First-principles data

According to PET-OMAD-S (machine-learned potential), CaS3 (Aea2, No. 41) (biaxially strained by -2.25% in the (001) plane) has a volume of 21 Å³/atom.